Computed values

When AgCdBeBS4 (space group I-4) (element: Ag) is calculated with r2SCAN, initial state alone, the mean Ag 3d5/2 core-electron binding energy (CEBE) neglecting final-state effects is 366.55 eV and the range of initial-state Ag 3d5/2 binding energies across sites is 0.00 eV.